Calculated properties

Cs2CeI3Br3 in P1 by r2SCAN → energy of mixing from Cs2CeBr6 and Cs2CeI6 in the P-3m1 structure 5.716 meV/atom
Cs2CeIBr5 in Cm by HSE06 → energy of mixing from Cs2CeBr6 and Cs2CeI6 in the P-3m1 structure 3.157 meV/atom
Cs2CeI5Br in Cm by PBEsol+U (remark: doubtful: it includes the strain energy of another functional's geometry) → energy of mixing from Cs2CeBr6 and Cs2CeI6 in the P-3m1 structure 2.374 meV/atom